First-principles data

## Gd5Ru2 (100) (C2/c, no. 15), Gd termination above Ru
r2SCAN results
surface formation energy: 1.0 J m-2